According to r2SCAN+rVV10, the Al$_\text{Sn}$ defect in tetragonal Cd$_{6}$SnSb (P4/mmm) (site fraction 1/4) (remark: doubtful: it includes the strain energy of another functional's geometry) has an energy of substitution of 0.41 eV.
At the r2SCAN meta-GGA level, the Mo$_\text{Nb}$ defect in orthorhombic TiNbB$_{2}$ (Amm2) (site fraction 1/7) shows an energy of substitution of 0.08 eV.